With hybrid DFT (HSE06), we obtain for SrCu2SnSe4 in I222 a theoretical minimum direct energy gap of 1.08 eV, a theoretical electronic band gap Eg with SOC included of 1.09 eV and a theoretical SOC-corrected minimum direct gap of 1.09 eV. Calculations on cubic Cs2YPuO6 (cesium yttrium plutonium oxide) in Fm-3m with hybrid DFT (HSE06) yield a theoretical minimum direct energy gap of 2.92 eV. With r2SCAN+rVV10, we obtain for triclinic C12H30O24Sm2 in P-1 (remark: 4f levels left out) a theoretical minimum direct energy gap of 3.43 eV. With hybrid DFT (HSE06), we obtain for orthorhombic potassium ferrate in Pnma a theoretical minimum direct energy gap of 3.53 eV.